According to HSE06 on r²SCAN geometries, an In atom (bonded to 6 O; 2.85 Å from the defect) at interstitial H (charge -1; as a hydroxyl; nearest metals In at 2.6 Å, Zn at 2.6 Å, In at 2.7 Å, Zn at 2.7 Å and In at 2.8 Å) in amorphous indium gallium zinc oxide with an atomic ratio of In:Ga:Zn = 5:1:6 (remark: such values missed their lab check, which had only other elements; a learned potential made the glass; the structure isn't a minimum in HSE06; it may ionize in a larger cell; metals trap two of the electrons, and in HSE06 such forms are almost never as stable as charge +1) has a quadrupole coupling C_Q of ¹¹⁵In of -199 MHz.

According to rev-vdW-DF2 on r²SCAN+rVV10 geometries, the reaction Zr-O + H2O → Zr-OH + H-O of one molecule with one Zr-O bond in non-crystalline ZrO₂ (one bond selected for low E_product, r = 1.96 Å, θ(Zr–O–Zr) = 146°, nearest neighbors of attacked Zr: 6 O, of leaving O: 2 Zr) (remark: not checked against measurements; a learned potential made the glass; other bonds change too; the search is unsure in glasses with a metal) has an energy of the molecule beside the bond before it reacts (relative to the free gas and the empty glass) of -0.67 eV.

At the r2SCAN level, an O atom (bonded to 2 In and 2 Ga; 3.13 Å from the defect) at interstitial H (charge -1; as H on metal; nearest metals In at 1.8 Å, In at 2.1 Å, Ga at 3.3 Å, Zn at 3.4 Å and In at 3.6 Å) in amorphous indium gallium zinc oxide with an atomic ratio of In:Ga:Zn = 2:2:1 (remark: not checked against measurements; a learned potential made the glass; usually not the lowest form at this charge; without the cell's charged background, about 0.2 eV higher per unit of positive charge; with the core hole its sign may differ) shows an initial-state O 1s binding-energy shift (relative to its element's mean in the defect-free film) of 0.25 eV and an initial-state O 1s binding-energy shift (relative to the same atom without the defect) of -0.32 eV.

According to r²SCAN ΔSCF on r²SCAN+rVV10 geometries, a surface Si atom (bonded to 3 Si, and to Ru of the adsorbate; 3.0 Å below the adsorbate-free surface's top heavy atom) beside reacted RuO4 (split into O2Ru (on Si) and 2 × O (on Si)) on Si(100)-(2×1), with one OH and one H on each dimer, and every OH on the same side of the row (coverage 0.85 per nm²) (remark: its lab check passed, but had no case like this; other products may be lower) has a core-level Si 2p3/2 binding energy (from the vacuum level of the adsorbate-free surface, calibrated to one measured line) of 102.80 eV, a core-level Si 2p3/2 binding-energy shift (relative to the substrate's own line) of -0.77 eV, an initial-state part of the Si 2p3/2 shift (relative to the substrate's own line) of -0.83 eV and a final-state (screening) part of the Si 2p3/2 shift (relative to the substrate's own line) of 0.06 eV.

At the HSE06 level, Si on Al's site in α-Al2O3 in R-3c (charge 0, spin 1/2, about C3 symmetry, nucleus: O with 4 Al at 1.86 to 1.98 Å, 4.15 Å from the atom with the most spin, mean of 3 alike) (remark: this charge is never the stable one) shows a principal ¹⁷O hyperfine value (smallest in size) of -6.26 MHz, a principal ¹⁷O hyperfine value (middle in size) of -6.28 MHz, a principal ¹⁷O hyperfine value (largest in size) of -7.70 MHz and a core-polarization part of the isotropic ¹⁷O hyperfine coupling of 0.19 MHz.

At the RPBE level, H₂O₂/Co(0001), clean surface (molecular adsorbate, areal density 1.19 nm⁻²) (remark: the same calculation in r2SCAN+rVV10 missed its lab check; at best metastable, as a reacted form is lower in r2SCAN+rVV10) shows an adsorption energy (negative if bound) of -0.10 eV.

At the r2SCAN level, m-phase ZrO₂ (P21/c) containing magnesium at 3.12% and niobium at 6.25% of all cations (0 GPa, Zr₂₉Nb₂MgO₆₄ quasirandom supercell, single configuration) (remark: not checked against measurements) shows a shortest edge of the pseudocubic cell of 5.137 Å, a middle edge of the pseudocubic cell of 5.207 Å and a longest edge of the pseudocubic cell of 5.323 Å.

According to transition-state theory on rev-vdW-DF2//r²SCAN+rVV10 (no better than guessing on published processes), the initial uptake of bis(ethylcyclopentadienyl)ruthenium with no inhibitor on bare Ru(0001) versus 4H-SiC(0001), with one H on each top Si atom (precursor at 10 Pa) (remark: this method missed its lab check on sticking probabilities; first steps on ideal surfaces, not a film's selectivity; this approach missed its lab check on selectivity; uptake on H-terminated SiC is rough; uptake on Ru(0001) may be too high) has a log10 of the uptake rate on Ru(0001) over that on H-terminated SiC (150 °C) of 37.3, a log10 of the uptake rate on Ru(0001) over that on H-terminated SiC (250 °C) of 31.0 and a log10 of the uptake rate on Ru(0001) over that on H-terminated SiC (350 °C) of 26.7.